Simulation summary

Crystal; Space group; Case; Method; Remark; Result
bare NiAl (110) substrate; -; "F atom (bonded to Mo; F-Mo 1.85 Å) of intact adsorbed MoF6, surface concentration Γ = 1.08 nm⁻²"; r2SCAN ΔSCF on r2SCAN+rVV10 geometries; "not checked against measurements; partly dissociated, with a bond stretched by over 18%"; "core-level F 1s binding-energy shift (relative to F bonded to Mo in gaseous MoF6, after adding the adsorbate-free surface's work function) -4.55 eV; initial-state part of the F 1s shift (relative to F bonded to Mo in gaseous MoF6, after adding the adsorbate-free surface's work function) -1.69 eV; final-state (screening) part of the F 1s shift (relative to F bonded to Mo in gaseous MoF6, after adding the adsorbate-free surface's work function) -2.86 eV"
Li₂AgSn; F4̄3m; -; RPBE; not checked against measurements; squared Drude plasma energy 39.0 eV²
gaseous P(CF3); -; name: (trifluoromethyl)phosphorus; ωB97M-V without VV10//ωB97X-D3(BJ); not checked against measurements; mean static electronic polarizability 6.13 Å³
gaseous Al(dmap)I2; -; 10 Pa in 100 Pa of N2, dmap: 1-dimethylamino-2-propoxide; unimolecular rate theory on ωB97M(2)//PBE0-D3(BJ); the same calculation in ωB97M-V missed its lab check on main-group rates; "log10 of the total one-step unimolecular decomposition rate in s⁻¹ (100 °C) -23.4; log10 of the total one-step unimolecular decomposition rate in s⁻¹ (200 °C) -15.4; log10 of the total one-step unimolecular decomposition rate in s⁻¹ (300 °C) -10.1; log10 of the total one-step unimolecular decomposition rate in s⁻¹ (400 °C) -6.1; temperature at which the total one-step unimolecular decomposition rate reaches 0.01 s⁻¹ 530 °C"
rutile-structured TiO₂ with 2 gallium substituted for titanium and 1 missing oxygen atom per 8 formula units; -; lowest-energy configuration found, (101) film coherently strained to IrO₂, space group P1; HSE06 on r2SCAN+rVV10 geometries; "not checked against measurements; for one orientation of the dopants"; calculated band gap 3.72 eV
single gas-phase pair of neutral Si and Re atoms; -; lowest state found, referenced to the free atoms; scalar-relativistic CCSD(T); "not checked against measurements; lacks spin-orbit coupling, which matters here"; "interaction energy (1.8 Å apart) -0.245 eV; interaction energy (2 Å apart) -2.410 eV"
Re_4 cluster on monolayer WSe₂; -; minimum-energy configuration found, non-reacted with the surface; HSE06+D3(BJ)//r2SCAN+rVV10; the same calculation in r2SCAN+rVV10 missed its lab check; binding energy per atom against free atoms (positive if bound) 3.37 eV
the reaction BHF2* → BHF* + F* on W(110); -; -; optB88-vdW//rev-vdW-DF2; not checked against measurements; reaction energy (each species adsorbed separately) -0.27 eV
zinc-blende gallium monoarsenide; -; Ca_{Ga}; r2SCAN with HSE06 band edges; "a lower state may be missing; spin-orbit coupling matters here, and is left out; a charge may not be stable; this method missed its lab check"; "transition level above valence band (+1/0) 0.15 eV; transition level below conduction band (+1/0) 1.21 eV; transition level above valence band (0/-1) 0.15 eV; transition level below conduction band (0/-1) 1.21 eV"
slab model of the tetragonal HfO₂ (001) surface (P42/nmc, free-standing, 6 cation layers); -; indexed with a = 3.6 Å, b = 3.6 Å, c = 5.2 Å, 1 × (O → NH) per 25 Å² on each surface; r2SCAN+rVV10; "not checked against measurements; it may have no barrier to the lower form; only metastable"; "mean cation Bader charge in cation layer 1 (counted from the surface, mean of both faces) 2.55 e; mean cation Bader charge in cation layer 2 (counted from the surface, mean of both faces) 2.66 e; mean cation Bader charge in cation layer 3 (counted from the surface, mean of both faces) 2.66 e"
C_W in WSi₂(112) (tetragonal, Si-terminated, site depth 5.1 Å); -; optimized geometry has C off its nominal site; RPBE on rescaled rev-vdW-DF2 geometries; "the same calculation in rev-vdW-DF2 missed its lab check on pure metals; metastable, as a structure with a displaced host atom lies lower"; substitution energy (C taken from gaseous CH4 minus 2 H2, W returned to solid W) 6.61 eV
bare Ru(0001) surface; -; "surface Ru atom (bonded to 9 Ru, and to N and Zr of the adsorbate; 0.2 Å above the adsorbate-free surface's top heavy atom) beside intact adsorbed Zr(NMe2)4, surface concentration Γ = 0.99 nm⁻²"; PBEsol ΔSCF on r2SCAN+rVV10 geometries; its lab check passed, but had no case like this; "core-level Ru 3d5/2 binding energy (from the Fermi level, calibrated to one measured line) 279.79 eV; core-level Ru 3d5/2 binding-energy shift (relative to the substrate's own line) -0.20 eV"
perovskite polymorph of SrTiO₃; -; (110) film clamped to the lattice of BaSnO3, space group Cc, pseudocubic axes a ≤ b; PBEsol on r2SCAN+rVV10 geometries; not checked against measurements; "mean Born effective charge of Sr along a 2.53 e; mean Born effective charge of Sr along b 2.53 e; mean Born effective charge of Sr along c 2.63 e; mean Born effective charge of Ti along a 6.00 e; mean Born effective charge of Ti along b 6.00 e; mean Born effective charge of Ti along c 5.17 e"
amorphous SiO₂ with 4.1×10¹⁴ OH/cm²; -; full inhibitor layer of 1,2-ethanedithiol (bound by ethanedithiol → C2H5S2* + H*, opening a bond of the surface), 3.4 molecules per nm² in a 1.45 nm² surface cell; r2SCAN+rVV10; "one patch of a glass that a learned potential made; sensitive to the site; the slab has a lower form; this layer may not form"; "mean length of the S-Si bonds to the surface 2.12 Å; mean Bader charge of a molecule's largest adsorbed fragment -0.68 e; change in the cell's dipole moment from the uninhibited surface (positive if its positive end points outward) -0.28 e Å"
interstitial H near the pseudomorphic Al₀.₅Ga₀.₅N/GaN(0001) interface; -; in GaN, 5.3 Å from the Ga-face GaN(0001)/Al₀.₅Ga₀.₅N interface (no. 1), bonded to 1 N for q = +1 and 3 Ga for q = -1; r²SCAN; "one site in one model; the same calculation in HSE06 missed its lab check"; effective correlation energy U (charge 0) -1.59 eV
amorphous TiO₂ with 4.1×10¹⁴ OH/cm²; -; reaction Ti(NMe2)4 → Ti(NMe2)3* + NMe2* (Ti(NMe2)4 = tetrakis(dimethylamido)titanium), 1.46 nm² periodic slab model; optB88-vdW//r2SCAN+rVV10; "r2SCAN+rVV10 missed its lab check on barriers; a higher saddle may lie on the way; one patch of a glass that a learned potential made"; "activation barrier (from the adsorbed state) 0.07 eV; transition-state energy (relative to the separated reactants) -1.78 eV"
c-elemental silicon; -; Nbᵢ, charge +2, spin 3/2, about Td symmetry, nucleus: Si with 4 Si at 2.35 to 2.36 Å, 6.1 Å from the atom with the most spin, mean of 24 alike; DD-PBE0 on HSE06 geometries; "sensitive to the k-mesh; the isotropic part lacks core polarization"; "isotropic ²⁹Si hyperfine coupling a -1.48 MHz; axial ²⁹Si hyperfine coupling b (A∥ = a + 2b) -0.33 MHz"
gas-phase dissociation SiF3(OiPr) → SiF2(OiPr) + F; -; -; ωB97M-V//ωB97X-D3(BJ); not checked against measurements; bond dissociation energy at 0 K 7.06 eV
Cu3SbSe4; I-42m; r2SCAN structure; PBEsol + Boltzmann transport with a constant mean free path; the same calculation in r2SCAN missed its lab check; "ordinary weak-field Hall coefficient at 295 K (negative if electron-like) (field along a) 12.9 ×10⁻¹⁰ m³/C; ordinary weak-field Hall coefficient at 295 K (negative if electron-like) (field along c) 0.718 ×10⁻¹⁰ m³/C; ordinary weak-field Hall coefficient at 295 K (negative if electron-like) (averaged over directions) 8.87 ×10⁻¹⁰ m³/C"
gas-phase dissociation AlMeBr2 → AlBr2 + CH3; -; -; B2GP-PLYP-D3(BJ)//ωB97X-D3(BJ); not checked against measurements; bond dissociation energy at 0 K 3.41 eV
gas-phase reaction CH2CHI → C2H2 + HI; -; -; transition-state theory on PBE0-D3(BJ) with Lindemann falloff; the same calculation in ωB97M-V missed its lab check on main-group rates; log10 of the rate constant in s⁻¹ (300 °C, in 100 Pa of N2) -9.9
(011̄2) InF₃; -; reaction In* + 3 F* + CH4(g) → In vacancy + InF2(CH3)(g) + HF(g) at a top In atom (originally bonded to 6 F), in-plane supercell area: 1.17 nm2; rev-vdW-DF2//r2SCAN+rVV10; r2SCAN+rVV10 missed its lab check on which materials etch; overall reaction energy per atom removed 4.63 eV
Ti5Si3; P63/mcm; off-center O on Ti's site, the 4d Ti site; PBEsol + defect scattering theory; "not checked against measurements; only the initial slope, as a whole at.% may add far less"; residual resistivity in the dilute limit (averaged over directions) 115 μΩ cm per at.%
reaction cyclo[CCHCHCHCH]* → cyclo[CCCHCHCH]* + H* on Al/Sc-terminated Al3Sc(111) precovered with 13.8 Al per nm²; -; periodic surface cell of 1.16 square nanometres; rev-vdW-DF2; this method missed its lab check on clean surfaces' barriers; "activation barrier from the adsorbed reactant 1.04 eV; energy of the transition state less that on the clean surface, both relative to the gas 0.39 eV"